We ran WC on 2H-SiC (started as wurtzite) (remark: doubtful: it includes the strain energy of another functional's geometry) and found that its total energy with respect to the P63mc structure (form 1) is 3.46 meV atom⁻¹.
When rock-salt ZnS (Fm-3m) is calculated with RPBE (remark: doubtful: it includes the strain energy of another functional's geometry), the total energy with respect to the P63mc structure (form 1) is 342.1 meV atom⁻¹.